Simulation summary

Calculations on RuAl₇ in P1̄ with DFT-PBEsol yield a θ_D from elastic constants of 447.1 K. With DFT-PBEsol, we obtain for MgYZn₄ in Immm a θ_D from elastic constants of 318.0 K. With DFT-r2SCAN, we obtain for Pt₅Ge in C2/m a θ_D from elastic constants of 192.6 K. With DFT-PBEsol, we obtain for B₂PAs in I4̄2d a θ_D from elastic constants of 824.2 K. With DFT-PBEsol, we obtain for Mg2Y in I4/mmm a θ_D from elastic constants of 301.0 K. With DFT-HSE06, we obtain for Nb₃Si₅As in C2 a θ_D from elastic constants of 663.9 K. With DFT-r2SCAN, we obtain for MgZr₂Sn in P4/mmm a θ_D from elastic constants of 334.8 K. With PBEsol+D3(BJ), we obtain for Cu₂GeS₂Te in Imm2 a θ_D from elastic constants of 282.6 K. Calculations on K2TiH6 in P-62m with WC yield a θ_D from elastic constants of 522.5 K. Calculations on BiInF₆ in R3̄ with DFT-r2SCAN yield a θ_D from elastic constants of 199.3 K. Calculations on InGa₂Sb₃ in C2/m with PET-OMAD-S (machine-learned potential) yield a θ_D from elastic constants of 200.4 K. Calculations on SrZnO₂ in P3₁21 with vdW-DF-cx yield a θ_D from elastic constants of 305.7 K. With DFT-PBEsol, we obtain for RbIrTe₂ in P3̄m1 a θ_D from elastic constants of 206.8 K. With DFT-PBEsol, we obtain for CsIn₂ in Imma a θ_D from elastic constants of 136.4 K. Calculations on MgSn₂HgTe₄ in P2/m with DFT-r2SCAN yield a θ_D from elastic constants of 169.6 K. With DFT-PBEsol, we obtain for In₃Ga₂AlSb₆ in Pmm2 a θ_D from elastic constants of 215.7 K.